Computed values

NbIr2Co in P4/mmm, #123 was studied in hybrid DFT (HSE06), where its enthalpy of formation equals -0.41 eV atom⁻¹.
Within PET-OMAD-S (machine-learned potential), Ga3B3As4Bi2 in P3m1, #156 (+4.5% [11-20] uniaxial strain) is found to have a mean atomic volume of 20.8 Å3/atom.